Computed values

At the LAK ΔSCF on r²SCAN geometries level, a Ga atom (with a share of the trapped electrons; neighbours O at 1.84, 1.96 and 1.97 Å; nearest metal Zn at 2.44 Å; 1.64 Å from the defect) at an O vacancy holding one H (charge -1; as H on metal; the missing O was bonded to 2 Ga and 2 Zn; nearest metals Ga at 1.6 Å, Zn at 1.7 Å, Zn at 2.0 Å, Ga at 2.5 Å and Zn at 3.4 Å) in a-InGaZnO4 obtained at a quenching rate of 3 K ps⁻¹ (remark: not checked against measurements; a learned potential made the glass; it may ionize in a larger cell; metals trap two of the electrons, and in HSE06 such forms are almost never as stable as charge +1; without the cell's charged background, about 0.2 eV higher per unit of positive charge) shows a Ga 2p XPS binding energy shift vs. the mean over Ga atoms in the defect-free film of -0.76 eV.

According to r²SCAN+rVV10//rev-vdW-DF2, the reaction AlH(CH3)2(g) → 1/4 Al4C3(s) + H2(g) + 5/4 CH4(g) (remark: this method missed its lab check, putting depositions too far uphill) has a reaction energy from total electronic energies of -1.48 eV, a Gibbs reaction energy at 200 °C, all gases at 1 bar each of -1.88 eV, a Gibbs reaction energy at 300 °C, all gases at 1 bar each of -1.94 eV and a Gibbs reaction energy at 400 °C, all gases at 1 bar each of -2.01 eV.

According to r²SCAN+rVV10, one N2 molecule in SiOₓ (amorphous, x = 1.75, cell formula Si40O70) (at one cell's bottleneck, in a ring of 7 Si and 7 O atoms, centred 1.9 Å from the nearest atom of the undisturbed glass, closest contact N to O 2.51 Å, at the transition state) (remark: the glass is a bond-switching model) has a harmonic wavenumber ν̃ of the highest-frequency guest mode in a rigid glass matrix of 2490 cm-1, an ω_harm of the guest (2nd highest mode, fixed host) of 300 cm-1, a 3rd highest harmonic frequency of the guest (host atoms fixed) of 250 cm-1, a 4th highest harmonic eigenfrequency of the guest with the glass immobilised of 190 cm-1 and a 5th highest harmonic eigenfrequency of the guest with the glass immobilised of 180 cm-1.

According to r²SCAN+rVV10, 2-atom Mn cluster on the Pt(111) surface (lowest flat-lying form) has a shortest Mn-Mn bond length in the cluster of 3.03 Å, a closest contact with a surface Pt atom of 2.50 Å, an overall charge state of the cluster from Bader charge analysis of 1.63 e, a total Hirshfeld spin moment of the cluster of 0.0 μ_B and an adhesion energy relative to the free cluster frozen in its supported geometry (positive = bound) of 8.05 eV.

According to r2SCAN, a S_O center in alpha-quartz GeO2 [P3_121, No. 152] (net spin 0 μB at charge +2 and 1 μB at charge +1, in a metastable form at charge +1) (remark: it has rearranged away from the named sites; the same atoms are lower as another defect; such values missed their lab check) has a full width at half maximum of the emission band at 0 K for hole capture at charge +1 of 0.45 eV.

At the HSE06 on r²SCAN geometries level, an O atom (bonded to 2 In and 1 Ga; 3.80 Å from the defect) at interstitial H (charge -1; as a hydroxyl; nearest metals Ga at 2.4 Å, In at 2.4 Å, In at 2.5 Å, In at 2.7 Å and In at 3.5 Å) in amorphous In-Ga oxide (In:Ga = 3:1) (remark: such values missed their lab check; a learned potential made the glass; metals trap two of the electrons, and in HSE06 such forms are almost never as stable as charge +1; includes a lasting rearrangement of the glass) shows a ¹⁷O quadrupole coupling C_Q (eQV_zz/h) of 5.44 MHz.

According to rev-vdW-DF2//r²SCAN+rVV10, the etch step (*Si)3SiF + NF3(g) → (*Si)2SiF2 + *Si(NF2) (NF3 breaking the Si-Si back bond) on Si(111):F with one F per top Si (1.15 nm² cell) (remark: r2SCAN+rVV10 missed its lab check on barriers; a lower path may exist; a structure isn't fully relaxed; its electronic state is in doubt; the path was followed in a higher electronic state; the saddle covers only part of the step) has an energy barrier of the back reaction from an intermediate of 1.27 eV.

At the ωB97M-V/C-PCM//B3LYP-D4 level, water-induced rupture of the Si–Si bond in the model SiGe cluster Si(OH)3-Si(SiH3)2GeH3 in aqueous medium (3 further explicit waters, in pure water, associative path) (remark: this method missed its lab check) shows a Gibbs free energy barrier at 25 °C (largest rise from the reactants or any preceding minimum) of 94.1 kJ mol⁻¹ and a log₁₀(k_TST/s⁻¹) per bond (pure H₂O, 25 °C) of -3.7.

According to r2SCAN, Ti diffusion along the coincidence interface of Mo(110) with Si-terminated 3C-SiC(111) (matched at 6:5 surface cells, rotated by 19.5°, SiC strained by 2.3% and 0.2%) (remark: this method missed its lab check; an idealized interface; may depend on the cell's width) has an E_m of the Ti interstitial/interstitialcy along [-111] of 1.17 eV and an E_m of the Ti interstitial/interstitialcy along [1-12] of 1.17 eV.

At the RPBE//rev-vdW-DF2 level, Cl elimination from adsorbed RhCl3 to adsorbed RhCl2 on Si-terminated RhSi(011) (MnP-type, lattice axes b < a < c) carrying 8.2 I/nm² (1.58 nm² cell) (remark: the layer rearranges into a higher form than its reference, and a lower one may exist; the saddle has no imaginary mode on a rigid slab) shows an energy barrier for the surface reaction from the adsorbed initial state of 0.53 eV.

According to HSE06, the Al_Zr–Ta_Hf center in ordered Hf0.5Zr0.5O2 [Pc, No. 7] (polar orthorhombic phase, Hf and Zr in alternate (001) planes, charge -1, spin 1/2, about C1 symmetry, nucleus: O with 2 Zr at 2.10 to 2.22 Å, 1 Ta at 2.16 Å and 1 Hf at 2.25 Å, 2.16 Å from the atom with the most spin) has a ¹⁷O A-tensor eigenvalue of smallest magnitude of 4.04 MHz, a principal component of A(¹⁷O) with the second-largest magnitude of 5.87 MHz, a largest-magnitude principal value of the ¹⁷O hyperfine tensor of -8.85 MHz and a core contribution to the ¹⁷O Fermi contact term of 2.13 MHz.

According to r²SCAN-D4/SMD//B3LYP-D4 with 12 explicit outer waters, the aqueous deprotonation step [TaO(C6H4O2)(OH)2(H2O)]⁻ → [TaO(C6H4O2)(OH)3]²⁻ + H⁺ (ligand, in any protonation state: catecholate) (remark: the same calculation in ωB97M-V/SMD missed its lab check; the method's mean absolute error on like measurements is 2.6 log units) has an acid ionization constant (pK_a) at 25 °C of 6.0.

At the ωB97M-V//r²SCAN+rVV10 level, the reaction H2S(g) → SH* + H* (dissociative adsorption) at two atoms of one trimer (bare As and bare As) on clean GaAs(111)B-(2×2) surface (1.66 nm² cell) (remark: r2SCAN+rVV10 missed its lab check on barriers) shows a forward reaction barrier from the adsorbed state of 2.10 eV, a TS energy vs. separated reactants of 1.87 eV and an energetic span of the reaction path (largest rise from any state to a later one) of 2.10 eV.

At the optB88-vdW//rev-vdW-DF2 level, N2 on the mixed aluminum/ruthenium-terminated RuAl (110) surface (remark: the same calculation in rev-vdW-DF2 missed its lab check) shows an adsorption energy E_ads (negative = bound) of -0.91 eV and a reaction energy of formation from gaseous NH3 and gaseous H2 of 0.64 eV.

At the HSE06+D3(BJ) level, S at the O site near the interface of a-HfO2 on ML WS2 (1.3 Å into the amorphous HfO2 from interface 1, at a site bonded to 3 Hf) (remark: one site in one model; a metastable level; this method missed its lab check; includes rebonding) shows a vertical level for charge +1 → 0 above the VBM of monolayer WS2 of 1.31 eV, an energy gained by relaxing the defect in charge state 0 from the geometry of charge state +1 of 1.09 eV and a 1D configuration coordinate offset ΔQ, charge states +1/0 of 8.3 amu^½ Å.

According to HISS + one-dimensional multiphonon theory with HSE06 coupling, the Al_Ga–Va_O center in β-Ga2O3 (on the Ga site with 6 O neighbours at a mean 2.00 Å and the O site with 4 Ga neighbours at a mean 2.01 Å, net spin 0 μB at charge +2 and 1 μB at charge +1, in a metastable form at charge +1) (remark: one charge is never the lowest (negative U); it has rearranged away from the named sites; the pair isn't bound at some charges; from an extrapolated curve; near or past the s-wave limit, so it only shows fast capture; such values missed their lab check badly, and real capture can be far faster) has a direct NMP electron capture cross section, 300 K, charge state +2 of 4.3e-12 cm².

According to HSE06, La on Hf's site next to Mg on Hf's site in HfO2 [Pca21] (charge 0, spin 1/2, about C1 symmetry, nucleus: Hf with 7 O at 2.03 to 2.26 Å, 2.11 Å from the atom with the most spin) (remark: the electron may be partly the host's own; the isotropic part lacks core polarization) has an A_iso(¹⁷⁷Hf) of -20.6 MHz and an axial part (A∥ − A_iso)/2 of the ¹⁷⁷Hf hyperfine tensor of -0.76 MHz.

At the r²SCAN on HSE06 geometries level, the F_O–Ga_Sn center in rutile SnO2 (charge +1, spin 1/2, about Cs symmetry, nucleus: O with 1 Ga at 1.97 Å and 2 Sn at 2.09 to 2.10 Å, 2.77 Å from the atom with the most spin, mean of 2 alike) shows a ¹⁷O NQCC of 5.86 MHz and an atomic spin population (Voronoi partitioning) of 0.053 electrons.

According to transition-state theory on rev-vdW-DF2//r²SCAN+rVV10, the reaction AsH3(g) + CH3* → AsH2* + CH4(g) (exchange with a surface group; the molecule's H atom bonds to the surface group's C atom, and the rest of the molecule stays on the surface) at a surface Al atom on otherwise clean AlAs(110) surface (a neighbouring As bears H, 1.36 nm² cell) (remark: not checked against measurements) has a lg(r/s⁻¹) per free surface site, gas → TS, 1 Torr, 400 °C of 0.1, a lg(r/s⁻¹) per free surface site, gas → TS, 1 Torr, 550 °C of 0.4, a lg(r/s⁻¹) per free surface site, gas → TS, 1 Torr, 700 °C of 0.6, a log10 of the rate constant in s⁻¹ from the adsorbed state at 400 °C of 5.3, a log10 of the rate constant in s⁻¹ from the adsorbed state at 550 °C of 6.5 and a log10 of the rate constant in s⁻¹ from the adsorbed state at 700 °C of 7.2.

According to PBEsol ΔSCF on r²SCAN+rVV10 geometries, a C atom (in C2H6, which has no bond to the surface; bonded to 3 H and C; one of 2 alike) of reacted InMe3 (split into CH3ClIn (with Cl from the slab, on Si) and C2H6 (with no bond to the surface)) on Cl-terminated Si0.5Ge0.5(100)-(2×1) (one Cl per dimer atom) (coverage 0.82 per nm²) (remark: its lab check passed, but had no case like this; one random arrangement of the alloy; other products may be lower) has a C 1s BE (vs. E_vac of the adsorbate-free surface, one-point calibration to experiment) of 289.67 eV.

According to r²SCAN+rVV10//rev-vdW-DF2, the reaction H2O2* → OOH* + H* on Ir(111) precovered with 2.9 PF3 per nm² (1.03 nm² cell) (remark: the same calculation in rev-vdW-DF2 missed its lab check on clean surfaces' barriers; any barrier to entering the layer is left out; a reactant or product has no intact minimum; further bonds break past the saddle) has an E_TS − E(gas-phase reactant) of -0.19 eV.

At the PBEsol level, the band of the Al-F stretch of F bonded to Al (one mode per cell) at the reacting site after the step MoF6 → MoF5* + F* on bare α-Al2O3(0001) (1.4 nm² cell) (remark: not checked against measurements; the product may have lower forms; rough, from few k-points) shows an in-plane IR intensity per cell (x + y) of 33 km/mol.

At the r2SCAN level, Li on Al's site in wurtzite AlN [P63mc] (net spin 3 μB at charge +1 and 2 μB at charge 0, in a metastable form at charge 0) (remark: the spin is unsure; such values missed their lab check) shows an effective vibrational energy ħΩ of the charge +1 state along the +1/0 configuration coordinate of 42 meV, an E(q = 0, R_eq of q = +1) − E(q = 0, R_eq of q = 0) of 0.51 eV, a Huang–Rhys factor S for relaxation in charge state 0 from the geometry of charge state +1 of 7.8 and an effective vibrational energy ħΩ of the charge 0 state along the +1/0 configuration coordinate of 52 meV.

At the transition-state theory on ωB97M-V//r²SCAN+rVV10 level, the reaction N2H4(g) + C2H5* → N2H3* + C2H6(g) (exchange with a surface group; the molecule's H atom bonds to the surface group's C atom, and the rest of the molecule stays on the surface) at a surface Ga atom on otherwise clean GaN(10-10) surface (a neighbouring N bears H, 1.32 nm² cell) (remark: not checked against measurements) shows a lg(r/s⁻¹) per free surface site, gas → TS, 1 Torr, 700 °C of 1.0, a lg(r/s⁻¹) per free surface site, gas → TS, 1 Torr, 900 °C of 1.1, a lg(r/s⁻¹) per free surface site, gas → TS, 1 Torr, 1100 °C of 1.2, a log10 of the rate constant in s⁻¹ from the adsorbed state at 700 °C of 2.7, a log10 of the rate constant in s⁻¹ from the adsorbed state at 900 °C of 4.6 and a log10 of the rate constant in s⁻¹ from the adsorbed state at 1100 °C of 5.9.

According to r2SCAN, vacancy-mediated gold diffusion in Zr [P6_3/mmc, No. 194] (on Zr's site, paired with a vacancy of Zr) (remark: not checked against measurements) has a barrier to migration parallel to the (001) plane of 0.91 eV, an upper limit on the migration energy for diffusion in all three dimensions of 1.05 eV, a highest saddle-point energy for solute jumps, relative to the most stable solute–vacancy pair of 0.91 eV and an E_b(solute–vacancy), with E_b > 0 for attraction of 0.15 eV.

At the rev-vdW-DF2 level, the reaction Ni(tmeda)Cl2(g) + 11 AlH(CH3)2(g) → NiAl3(s) + 6 Al(CH3)3(g) + 2 Al(CH3)2Cl(g) + tmeda(g) + 11/2 H2(g) (tmeda: tetramethylethylenediamine) (remark: this method missed its lab check, putting depositions too far uphill) shows a reaction energy from total electronic energies of -8.37 eV, a Gibbs reaction energy at 200 °C, all gases at 1 bar each of -8.89 eV, a Gibbs reaction energy at 300 °C, all gases at 1 bar each of -9.03 eV and a Gibbs reaction energy at 400 °C, all gases at 1 bar each of -9.16 eV.

According to r²SCAN+rVV10, the band of the umbrella of CH3 bonded to Al (one mode per cell) at the reacting site after the step AlMe3 → AlMe2* + Me* on Ru(0001) with a (2×2) O adlayer at quarter-monolayer coverage in hcp hollows (1.0 nm² cell) (remark: not checked against measurements; the product may have lower forms) has a per-cell infrared absorption intensity for light polarized normal to the surface of 4.9 km/mol.

At the HISS level, Mo_Al point defect close to the interface of amorphous Al2O3 on amorphous InGa3Zn2O8 (0.0 Å into the amorphous InGa3Zn2O8 from interface 1, at a site bonded to 5 O) (remark: one site in one model; shallow levels aren't counted) shows a stable charge state q at E_F = E_V (amorphous InGa3Zn2O8) of 3 e and a most stable charge state when E_F lies at the CBM of a-InGa3Zn2O8 of 1 e.

At the r2SCAN level, Al3 Nb1 [I4/mmm, No. 139] (D022 structure, under a constant hydrostatic pressure of 8 GPa, in tension along [100], other stresses relaxed, stress and strain counted from the hydrostatic state) (remark: past the first instability in r2SCAN) shows a shortest interatomic distance d(Nb–Al) at the highest stress for pairs that were neighbours before straining of 2.73 Å, a longest Nb-Al distance at maximum stress among pairs that are neighbours in the undeformed lattice of 3.03 Å, a smallest aluminum–aluminum separation at maximum stress between atoms that were neighbours at zero strain of 2.76 Å and a length of the longest original Al–Al bond at the stress maximum of 3.00 Å.

According to r²SCAN-D4/SMD//B3LYP-D4, the aqueous reaction NH2OH + H16O2Si10 (SMILES O[Si]1(O)[SiH]2[SiH2][SiH]3[SiH2][SiH]([SiH2]2)[SiH2][SiH]1[SiH2]3) → H19NO3Si10 (SMILES NO[Si](O)(O)[SiH]1[SiH2][SiH]2[SiH2][SiH2][SiH2][SiH]([SiH2]2)[SiH2]1) (undissociated molecules at 1 mol/L in pure water, no explicit solvent) (remark: checked against only a few measurements) has a Gibbs free energy change for the reaction at 25 °C of -62.7 kJ mol⁻¹.

According to DD-RSH-CAM, an Ir_Nb center in B-Nb2O5 [C2/c, No. 15] (remark: spin-orbit coupling matters here, and is left out; less sure for a partly filled d or f shell; a charge may not be stable) has a (-1/-2) thermodynamic transition level above the valence band edge of 2.81 eV and a (-1/-2) thermodynamic transition level below the conduction band edge of 2.01 eV.

At the PBEsol ΔSCF on r²SCAN+rVV10 geometries level, a C atom (bonded to H, 2 C and Mg; one of 5 alike) of adsorbed MgCp2 (with a ligand detached from its metal) on bare NiAl(110) (coverage 1.08 per nm²) (remark: not checked against measurements; partly dissociated, with a bond stretched by over 18%) shows a core-level C 1s binding-energy shift (relative to C bonded to H, 2 C and Mg in gaseous MgCp2, after adding the adsorbate-free surface's work function) of -0.99 eV.